Computed values

| Compound | Symmetry | Case | Method | Remark | Result |
|---|---|---|---|---|---|
| MnCo4Te6 | R-3 | -3% biaxial strain in the (0001) plane, other dimensions held | DFT (r2SCAN) | not the ground state | net spin moment 0.66 Bohr magnetons per atom |
| VTe (vanadium monotelluride) | #63 | - | PBEsol+SOC | - | largest local spin magnetic moment μ_spin 1.939 μ_B; magnitude of the largest atomic orbital magnetic moment 0.014 μ_B |
| ZnMgSe2 | Pmc21 | - | PET-OMAD-S (machine-learned potential) | - | cell volume per atom 24.3 Å³ per atom |
| ZnSnCl6 | #148 | - | DFT (r2SCAN) | - | cell volume per atom 23.1 Å³ per atom |
| Hf4C3 | R-3m | - | DFT (PBEsol) | - | cell volume per atom 13.9 Å³ per atom |
| Co7Pd | #44 | - | MACE-MPA-0 (machine-learned potential) | without LO-TO splitting | maximum zone-center phonon frequency (no LO-TO splitting) 267 cm^-1 |
| MgMnSe2 | #115 | at 3 gigapascals | TPSSh | - | net spin moment 1.25 Bohr magnetons per atom |
| Mn2CoMg | F-43m | - | PBEsol+DMFT | not the ground state | max. long-lived d moment (PM state) 3.195 μ_B; largest instantaneous d-shell magnetic moment 3.430 μ_B |
| CsRbSn2O3 | #166 | - | MACE-MPA-0 (machine-learned potential) | - | formation energy -1.55 eV atom⁻¹ |
| BaCo6As2 | #123 | - | PET-OMat-S (machine-learned potential) | - | formation energy -0.22 eV atom⁻¹ |
| Pb4SnS4Te | R3m | - | MACE-MPA-0 (machine-learned potential) | - | formation energy -0.49 eV atom⁻¹ |
| CoRuP2 | #11 | - | PBEsol+DMFT | - | max. long-lived d moment (PM state) 0.073 μ_B; largest instantaneous d-shell magnetic moment 1.426 μ_B; mass enhancement m*/m 1.181 |
| Y2AlBN4 | #187 | cell parameters taken from In2AlBN4 | vdW-DF3-opt1 | - | electronic DOS in a window of about ±0.2 eV centered on the Fermi energy 0.481 states/eV per atom |
| Sc8Fe2InGa5 | #139 | - | hybrid DFT (HSE06) | doubtful: it includes the strain energy of another functional's geometry | formation energy -0.43 eV atom⁻¹ |
| LaSeO | Cmce | - | DFT (PBEsol) | doubtful | harmonic mean of the directional hole effective masses 0.554 mₑ |
| PtNi7 | #187 | - | MACE-MPA-0 (machine-learned potential) | - | formation energy -0.01 eV atom⁻¹ |